a-Ga2O3, O atom (bonded to 3 Ga at 1.91 to 2.01 Å), pristine structure from quench run 3 by r²SCAN with semicore states (remark: such values missed their lab check; a learned potential made the glass) -> ¹⁷O quadrupole coupling C_Q (eQV_zz/h) 5.07 MHz
amorphous In-Ga oxide (In:Ga = 1:2), O atom (bonded to 2 In and 1 Ga at 1.86 to 2.17 Å), defect-free, quenched sample 1 by LAK on r²SCAN geometries (remark: such values missed their lab check; a learned potential made the glass) -> ¹⁷O quadrupole coupling C_Q (eQV_zz/h) 4.53 MHz
amorphous InGaZnO4 of low density (4.75 g/cm³), O atom (bonded to 2 In and 1 Ga; 3.50 Å from the defect) at an O vacancy holding one H (charge +1; as H on metal; the missing O was bonded to 3 In; nearest metals In at 1.9 Å, In at 2.1 Å, In at 2.1 Å, Zn at 3.2 Å and Zn at 3.4 Å) by r2SCAN (remark: such values missed their lab check; a learned potential made the glass) -> ¹⁷O quadrupole coupling C_Q (eQV_zz/h) 3.40 MHz, quadrupole asymmetry parameter η 0.42
amorphous 3:2:1 indium-gallium-zinc oxide, O atom (bonded to 2 Ga and 1 Zn; 2.65 Å from the defect) at an O vacancy holding one H (charge +1; as H on metal; the missing O was bonded to 3 In and 1 Ga; nearest metals Ga at 2.1 Å, In at 2.2 Å, In at 2.3 Å, In at 2.6 Å and Zn at 3.6 Å) by r2SCAN (remark: such values missed their lab check; a learned potential made the glass; the sign means little, as η is near 1) -> ¹⁷O quadrupole coupling C_Q (eQV_zz/h) 4.11 MHz, quadrupole asymmetry parameter η 0.95
amorphous In-Ga-Zn oxide (In:Ga:Zn = 2:1:1), O atom (bonded to 1 In and 2 Ga at 1.83 to 2.13 Å), defect-free, quenched sample 3 by r2SCAN (remark: such values missed their lab check; a learned potential made the glass) -> ¹⁷O quadrupole coupling C_Q (eQV_zz/h) 5.53 MHz, quadrupole asymmetry parameter η 0.53
amorphous 4:1:1 indium-gallium-zinc oxide, O atom (bonded to 2 In and 1 Zn; 3.13 Å from the defect) at an O vacancy holding one H (charge -1; as H on metal; the missing O was bonded to 3 In and 1 Zn; nearest metals Ga at 1.7 Å, In at 1.7 Å, In at 2.5 Å, In at 2.9 Å and Zn at 3.2 Å) by HSE06 on r²SCAN geometries (remark: such values missed their lab check; a learned potential made the glass; metals trap two of the electrons, and in HSE06 such forms are almost never as stable as charge +1) -> ¹⁷O quadrupole coupling C_Q (eQV_zz/h) 5.36 MHz
a-Ga-Zn-O (cation ratio Ga:Zn = 5:1), O atom (bonded to 3 Ga; 2.16 Å from the defect) at interstitial H (charge -1; as a hydroxyl; nearest metals Ga at 2.3 Å, Zn at 2.4 Å, Ga at 2.5 Å, Ga at 2.6 Å and Ga at 2.7 Å) by LAK on r²SCAN geometries (remark: such values missed their lab check; a learned potential made the glass; metals trap two of the electrons, and in HSE06 such forms are almost never as stable as charge +1; includes a lasting rearrangement of the glass) -> ¹⁷O quadrupole coupling C_Q (eQV_zz/h) 5.16 MHz
a-In-Ga-O (cation ratio In:Ga = 2:1), O atom (bonded to 3 In at 2.02 to 2.14 Å), pristine structure from quench run 2 by r2SCAN (remark: such values missed their lab check; a learned potential made the glass) -> ¹⁷O quadrupole coupling C_Q (eQV_zz/h) 6.22 MHz, quadrupole asymmetry parameter η 0.20
amorphous In-Ga-Zn oxide (In:Ga:Zn = 4:2:3), O atom (bonded to 2 In, 1 Ga and 1 Zn; 2.61 Å from the defect) at an O vacancy holding one H (charge -1; as H on metal; the missing O was bonded to 1 In, 1 Ga and 1 Zn; nearest metals Ga at 1.4 Å, In at 1.8 Å, Zn at 2.2 Å, In at 3.2 Å and Zn at 3.3 Å) by r2SCAN (remark: such values missed their lab check; a learned potential made the glass; it may ionize in a larger cell; metals trap two of the electrons, and in HSE06 such forms are almost never as stable as charge +1) -> ¹⁷O quadrupole coupling C_Q (eQV_zz/h) 2.26 MHz, quadrupole asymmetry parameter η 0.82
amorphous 1:1:2 indium-gallium-zinc oxide, O atom (bonded to 1 In and 3 Zn; 2.78 Å from the defect) at interstitial H (charge -1; as H on metal; nearest metals Zn at 1.7 Å, Zn at 1.7 Å, Zn at 2.7 Å, In at 2.9 Å and Zn at 3.0 Å) by LAK on r²SCAN geometries (remark: such values missed their lab check; a learned potential made the glass; usually not the lowest form at this charge) -> ¹⁷O quadrupole coupling C_Q (eQV_zz/h) -2.83 MHz
amorphous 2:1:3 indium-gallium-zinc oxide, O atom (bonded to 2 In and 2 Zn; 3.06 Å from the defect) at interstitial H (charge -1; as a hydroxyl; nearest metals Zn at 2.4 Å, Zn at 2.5 Å, In at 2.6 Å, In at 2.6 Å and In at 2.7 Å) by HSE06 on r²SCAN geometries (remark: such values missed their lab check; a learned potential made the glass; metals trap two of the electrons, and in HSE06 such forms are almost never as stable as charge +1; includes a lasting rearrangement of the glass) -> ¹⁷O quadrupole coupling C_Q (eQV_zz/h) -0.86 MHz
a-In-Zn-O (cation ratio In:Zn = 2:1), O atom (bonded to 1 In and 2 Zn; 3.52 Å from the defect) at an O vacancy holding one H (charge +1; as H on metal; the missing O was bonded to 2 In and 2 Zn; nearest metals In at 2.1 Å, Zn at 2.2 Å, Zn at 2.6 Å, In at 2.6 Å and Zn at 3.3 Å) by LAK on r²SCAN geometries (remark: such values missed their lab check; a learned potential made the glass) -> ¹⁷O quadrupole coupling C_Q (eQV_zz/h) 4.49 MHz